DFT results

LaY3O8 [Cm] was studied in AM05, where its volume equals 13.2 Å³/atom. Within SevenNet-l3i5 (machine-learned potential), Pt₂Cu₃ [R3̄m] (+1.2% equibiaxial strain in (0001)) is found to have a volume of 13.8 Å³/atom.